DFT results

Hf2S2SnTe6Ti in P2/m / SOGGA (remark: doubtful: it includes the strain energy of another functional's geometry) / energy of mixing from Hf2TiSnS8 and Hf2TiSnTe8 in the P2/m structure 1.922 meV/atom